Simulation summary

Mo3N2Cl11 (space group Pca21)
functional: r²SCAN+U+rVV10
Curie temperature (Tc): 1.6 K
magnetic ordering temperature in the mean-field approximation: 2.0 K
Curie–Weiss temperature: 2.0 K
spin-wave bandwidth: 1.8 meV